Sc2GaAlO6 (Cm) by PBEsol (remark: doubtful: two programs disagree under PBEsol) → hole conductivity effective mass (directional harmonic mean) 1.754 m0
CaNbAsO6 (P312) by PBE (remark: doubtful) → hole conductivity effective mass (directional harmonic mean) 4.775 m0
Mg2CdZn2O5 (R3m), ε = +3% along [0001], all other strain components zero by PBEsol → hole conductivity effective mass (directional harmonic mean) 0.658 m0, strain energy E_s 7.486 meV per atom, tension-positive uniaxial stress 6.552 GPa
BaSrHf2O6 (P4/mmm), shear strain of +2.25% between the [001] and [110] directions by GLLB-SC (remark: doubtful) → hole conductivity effective mass (directional harmonic mean) 1.543 m0
KLaZr2O6 (Pmma), (001) in-plane biaxial strain of +1.5% by TPSS (remark: doubtful) → hole conductivity effective mass (directional harmonic mean) 2.316 m0
rock-salt LiCl by LDA → hole conductivity effective mass (directional harmonic mean) 1.200 m0
HfWO5 (I4mm) by LAK (remark: doubtful) → hole conductivity effective mass (directional harmonic mean) 1.598 m0
Na2SrSiS4 (P-421m) by r2SCAN (remark: doubtful) → hole conductivity effective mass (directional harmonic mean) 4.949 m0
CdI2, 2D form, isotropic in-plane strain of -1% by LDA (remark: doubtful) → hole conductivity effective mass (directional harmonic mean) 0.590 m0
CaZn3O4 (Amm2), (010) in-plane biaxial strain of -1% by PBEsol (remark: doubtful) → hole conductivity effective mass (directional harmonic mean) 0.746 m0
MgIr2O4 (Fd-3m) by PBE (remark: doubtful) → hole conductivity effective mass (directional harmonic mean) 6.115 m0
InScAl2Sb4 (Pmm2) by PBEsol → hole conductivity effective mass (directional harmonic mean) 0.312 m0
Ge2As2Te5 (P-3m1) by rev-vdW-DF2 → hole conductivity effective mass (directional harmonic mean) 0.078 m0
CdZn3O4 (I-42m) by r2SCAN → hole conductivity effective mass (directional harmonic mean) 0.400 m0
GeSi3 (Pmn21) by GFN1-xTB (tight binding) → hole conductivity effective mass (directional harmonic mean) 0.258 m0
NaLi3H4 (Pmmm) by mBJ (remark: doubtful) → hole conductivity effective mass (directional harmonic mean) 1.134 m0